## Cl on O's site in amorphous In-Zn oxide (In:Zn = 1:1)
HISS results
remark: a learned potential made the glass; not checked against measurements; the sites that gave a value needn't be typical
standard deviation over sites of the reaction energy of filling the O vacancy (from ½Cl2, charge 0 when empty and +1 when filled, Fermi level at the conduction band minimum): 0.57 eV
standard deviation over sites of the reaction energy of filling the O vacancy (from ½Cl2, charge +2 when empty and +1 when filled, Fermi level at the conduction band minimum): 0.75 eV